First-principles data

1. amorphous InGaZnO4 quenched at 3 K/ps, O atom (bonded to 2 In and 1 Ga; to 2 In, 1 Ga and 1 Zn without the defect; 3.49 Å from the defect) at interstitial H (charge -1; as a hydroxyl; nearest metals Ga at 2.6 Å, Ga at 2.6 Å, Zn at 3.1 Å, Zn at 3.1 Å and Zn at 3.2 Å): r2SCAN (remark: such values missed their lab check; a learned potential made the glass; metals trap two of the electrons, and in HSE06 such forms are almost never as stable as charge +1; includes a lasting rearrangement of the glass) quadrupole coupling C_Q of ¹⁷O 2.46 MHz, field-gradient asymmetry η 0.79